First-principles data

| compound | symmetry | theory | remark | result | measured |
|---|---|---|---|---|---|
| SnS$_2$ (tin(IV) sulfide) | Fd$\bar{3}$m, cubic | PBEsol+D3 | - | calculated band gap 1.14 eV | SnS2 (phase not stated): band gap 2.18 eV (bulk) |
| H$_2$KN | Cm, monoclinic | HSE | - | calculated band gap 3.32 eV | - |
| BGaPSb | I2$_1$2$_1$2$_1$, orthorhombic | B3PW91 | - | calculated band gap 1.15 eV | - |
| BaO$_2$S$_2$SrZn$_2$ | P3m1, trigonal | HSE06+BSE | - | refractive index n at 589 nm with electron-hole interaction 2.368 | - |
| BCuS$_4$Zn$_2$ | I$\bar{4}$, tetragonal | GGA-PBEsol | - | formation energy -0.60 eV per atom | - |
| H$_6$NaRb$_5$ | P$\bar{6}$2m, hexagonal | r²SCAN | - | effective mass of electrons 0.51 m0 | - |
| AuNSr$_6$ | C2/m, monoclinic | GGA-PBEsol | - | volume 37.9 Å^3/atom | - |
| FeGa | P6/mmm, hexagonal | HISS | doubtful; without LO-TO splitting | top zone-centre optical mode 314 1/cm | - |